Computed values

* wurtz-stannite copper zinc silicon sulfide, antimony atom occupying a zinc lattice site (Sb$_{Zn}$), 1-in-4 replacement: LDA net spin moment of the cell 1 μB, largest spin moment on one atom 0.455 μB
* Rb2K4SbBi in P-6m2, Sr substituting for Rb (next to 3 Bi and 6 K), 12.5% Sr: BEEF-vdW (remark: doubtful: the moment doesn't fit the electron count, so bands are partly filled on this k-mesh) net spin moment of the cell 0.750 μB, largest spin moment on one atom 0.039 μB
* Mg3Zn3Se4Te2 in P3m1, Sb substituting for Te (site 1 of 2), 1 in 6: r2SCAN (remark: doubtful: the moment doesn't fit the electron count, so bands are partly filled on this k-mesh) net spin moment of the cell 0.556 μB, largest spin moment on one atom 0.120 μB
* monoclinic Ca$_3$Mn$_6$S$_2$I$_{16}$ in Cm, intermediate pair: rVV10 net spin moment of the cell 28 μB, largest spin moment on one atom 4.501 μB, interaction energy of the pair (negative for attraction) 0.040 eV
* tetragonal Ga$_2$AlBN$_4$ in P$\bar{4}$2m, neutral missing gallium atom (v$_{Ga}$), supercell size: 32 atoms: LDA net spin moment of the cell 3 μB, largest spin moment on one atom 0.522 μB
* wurtz-stannite AgCd$_2$GaS$_4$, cobalt atom occupying a gallium lattice site (Co$_{Ga}$), 1-in-4 replacement: optB88-vdW net spin moment of the cell 3.914 μB, largest spin moment on one atom 2.411 μB
* Ca2AlBiO6 in P21/c, Mo substituting for Bi, 1 in 4: BEEF-vdW net spin moment of the cell 1 μB, largest spin moment on one atom 0.193 μB
* tetragonal Cu$_4$MnSe$_4$ in I$\bar{4}$2m, neutral missing manganese atom (v$_{Mn}$), supercell size: 36 atoms: HSE06 net spin moment of the cell 7.254 μB, largest spin moment on one atom 4.151 μB
* wurtzite MgTe in P63mc, Cl substituting for Te, 1 in 18: mBEEF (remark: doubtful: the moment doesn't fit the electron count, so bands are partly filled on this k-mesh) net spin moment of the cell 0.742 μB, largest spin moment on one atom 0.023 μB
* trigonal ordered AgIn$_{0.5}$Ga$_{0.5}$O$_2$ in P$\bar{3}$m1, phosphorus atom occupying an oxygen lattice site (P$_{O}$) (next to 1 Ag and 3 Ga), 1-in-16 replacement: r2SCAN net spin moment of the cell 0.999 μB, largest spin moment on one atom 0.272 μB
* cubic K$_2$NaCoN$_6$O$_{12}$ in Fm$\bar{3}$, neutral missing potassium atom (v$_{K}$), supercell size: 44 atoms: LDA+U net spin moment of the cell 0.997 μB, largest spin moment on one atom 0.039 μB
* L12 Pd$_3$Sn, manganese atom occupying a palladium lattice site (Mn$_{Pd}$), 1-in-24 replacement: mBEEF (remark: doubtful: the moment doesn't fit the electron count, so bands are partly filled on this k-mesh) net spin moment of the cell 4.111 μB, largest spin moment on one atom 4.185 μB
* trigonal Mg$_3$Cd$_3$S$_2$Se$_4$ in P3m1, chlorine atom occupying a sulfur lattice site (Cl$_{S}$) (next to 4 Mg), 1-in-8 replacement: WC (remark: doubtful) net spin moment of the cell 0.151 μB, largest spin moment on one atom 0.008 μB
* cubic ordered Sr$_{0.25}$Ca$_{0.75}$O in Pm$\bar{3}$m, scandium atom occupying a strontium lattice site (Sc$_{Sr}$), 1-in-4 replacement: PBEsol (remark: doubtful: the moment doesn't fit the electron count, so bands are partly filled on this k-mesh) net spin moment of the cell 0.776 μB, largest spin moment on one atom 0.093 μB
* Li5NBr2 in Immm, neutral N-on-Br antisite, 40-atom cell: vdW-DF-C09 net spin moment of the cell 2 μB, largest spin moment on one atom 0.784 μB
* monoclinic Al$_3$N$_2$P in Cm, neutral missing phosphorus atom (v$_{P}$) (site 1 of 2), supercell size: 36 atoms: LDA (remark: doubtful: the moment doesn't fit the electron count, so bands are partly filled on this k-mesh) net spin moment of the cell 0.852 μB, largest spin moment on one atom 0.048 μB
* rhombohedral Rh$_4$NiSi$_2$ in R$\bar{3}$m, aluminum atom occupying a silicon lattice site (Al$_{Si}$), 1-in-8 replacement: HSE06 (remark: doubtful) net spin moment of the cell 7.03 μB, largest spin moment on one atom 1.316 μB
* cubic HfV$_2$O$_7$ (hafnium pyrovanadate) in Pa$\bar{3}$, germanium atom occupying an oxygen lattice site (Ge$_{O}$) (next to 2 V), 1-in-28 replacement: PBEsol net spin moment of the cell 2 μB
* BiSbSeTe2, Ge substituting for Sb in a sheet, 1 in 7: r2SCAN (remark: doubtful: the moment doesn't fit the electron count, so bands are partly filled on this k-mesh) net spin moment of the cell 0.509 μB, largest spin moment on one atom 0.059 μB
* triclinic Li$_3$VOF$_5$ in P1, chromium atom occupying a vanadium lattice site (Cr$_{V}$), 1-in-4 replacement: r2SCAN net spin moment of the cell 5 μB, largest spin moment on one atom 1.728 μB
* rhombohedral ordered Cd$_{0.875}$Hg$_{0.125}$S$_{0.875}$Se$_{0.125}$ in R3m, neutral missing cadmium atom (v$_{Cd}$) (site 7 of 7), supercell size: 48 atoms: r²SCAN+D4 (remark: doubtful: the moment doesn't fit the electron count, so bands are partly filled on this k-mesh) net spin moment of the cell 1.495 μB, largest spin moment on one atom 0.261 μB
* chalcopyrite magnesium silicon phosphide in I$\bar{4}$2d, rhenium atom occupying a magnesium lattice site (Re$_{Mg}$), dopant: Re, 6.25%: HSE06 net spin moment of the cell 1 μB, largest spin moment on one atom 0.512 μB
* hexagonal Ni$_2$Mo$_3$O$_8$ in P6$_3$mc, niobium atom occupying a molybdenum lattice site (Nb$_{Mo}$), 1-in-6 replacement: PBEsol+U (remark: doubtful: the cells may differ in a second way, such as a distortion that only some of them made, so their differences needn't come from the stated change) net spin moment of the cell 9 μB
* ilmenite-type CuVO3 in R-3, Ru substituting for Cu, 1 in 8: r²SCAN+D3(BJ)-ATM net spin moment of the cell 1 μB, largest spin moment on one atom 0.528 μB